Calculated properties

With rev-vdW-DF2, we obtain for the dmbd (2,3-dimethylbutadiene) H-loss step Ru(dmbd)(CO)3* → Ru(CH3C(CH)C(CH2)CH3)(CO)3* + H* on Ru(10-15) precovered with 5.9 CO per nm² (1.69 nm² cell, dmbd: 2,3-dimethylbutadiene) a breaking C-H bond distance at the TS of 1.83 Å, a ν‡ (magnitude of the imaginary frequency, fixed slab) of 505 1/cm, a q_ads(TS), net Bader charge of -0.87 e and a ZPE(TS) − ZPE(reactant state) of -0.16 eV. With rev-vdW-DF2, we obtain for the surface reaction CHCHCHCHCCHCH* + O* ⟶ CHCHCCHCHCHC* + OH* on the Rh(100) slab a breaking C-H bond distance at the TS of 1.38 Å, a H–O distance in the transition state, forming bond of 1.19 Å, a ν‡ (magnitude of the imaginary frequency, fixed slab) of 1266 1/cm, a q_ads(TS), net Bader charge of -1.19 e and a ZPE(TS) − ZPE(reactant state) of -0.11 eV. With rev-vdW-DF2, we obtain for the elementary step CH3OH* → CH2OH* + H* on F-covered Mo(321) with 10.8 preadsorbed F atoms per nm² (1.11 nm² cell) a breaking C-H bond distance at the TS of 1.50 Å, a ν‡ (magnitude of the imaginary frequency, fixed slab) of 1029 1/cm, a q_ads(TS), net Bader charge of -0.24 e and a ZPE(TS) − ZPE(reactant state) of -0.19 eV. With rev-vdW-DF2, we obtain for CH2CN* → CHCN* + H* on the Al-terminated NiAl(100) surface a breaking C-H bond distance at the TS of 1.51 Å, a ν‡ (magnitude of the imaginary frequency, fixed slab) of 1011 1/cm, a q_ads(TS), net Bader charge of -1.94 e and a ZPE(TS) − ZPE(reactant state) of -0.19 eV. Calculations on the reaction Ir(EtCp)(chd)* + O* → Ir(cyclo[CH2CHCHCHCHCH])(EtCp)* + OH* on Ir(100) (chd: 1,3-cyclohexadiene) with rev-vdW-DF2 (remark: a lower path, on which other bonds change too, may exist) yield a breaking C-H bond distance at the TS of 1.45 Å, a H–O distance in the transition state, forming bond of 1.15 Å, a ν‡ (magnitude of the imaginary frequency, fixed slab) of 1177 1/cm, a q_ads(TS), net Bader charge of -0.17 e and a ZPE(TS) − ZPE(reactant state) of -0.18 eV. Calculations on the H-transfer step from adsorbed Co(CH2CHCH2)(CO)3 to the Co(0001) surface, Co(CH2CHCH2)(CO)3* → Co(CH2CHCH)(CO)3* + H* with rev-vdW-DF2 (remark: it probably has a faster way to split) yield a breaking C-H bond distance at the TS of 1.67 Å, a ν‡ (magnitude of the imaginary frequency, fixed slab) of 787 1/cm, a q_ads(TS), net Bader charge of -1.34 e and a ZPE(TS) − ZPE(reactant state) of -0.16 eV. With rev-vdW-DF2, we obtain for the surface step cyclo-CCH2CHCHCHCHCH2CH* → cyclo-CCCH2CHCHCHCHCH2* + H* on θ-CuAl2(101) (Al/Cu termination) a breaking C-H bond distance at the TS of 1.57 Å, a ν‡ (magnitude of the imaginary frequency, fixed slab) of 1149 1/cm, a q_ads(TS), net Bader charge of -1.41 e and a ZPE(TS) − ZPE(reactant state) of -0.17 eV. With rev-vdW-DF2, we obtain for the bond-breaking step that turns adsorbed CH2C(C)CC into adsorbed CHC(C)CC plus hydrogen adatom on Al/Ru-terminated RuAl(110) a breaking C-H bond distance at the TS of 1.67 Å, a ν‡ (magnitude of the imaginary frequency, fixed slab) of 878 1/cm, a q_ads(TS), net Bader charge of -2.15 e and a ZPE(TS) − ZPE(reactant state) of -0.18 eV.